Calculated properties

KH3Cl4 (R3m) / HSE06 / calculated Eg (direct) 7.04 eV